Calculated properties

compound, space group, theory, heat of formation [eV per atom]
monoclinic strontium titanium vanadium oxide (SrTiV2O8), "C2/c, monoclinic", r2SCAN meta-GGA, -2.96
monoclinic La-Ru-Ir compound La6Ru2Ir, "C2/m, monoclinic", r2SCAN meta-GGA, -0.34